| formula | symmetry | case | functional | substitutional energy [eV] |
|---|---|---|---|---|
| WSiC2 | No. 160 | B_Si center, 1-in-7 replacement | PBEsol | 1.25 |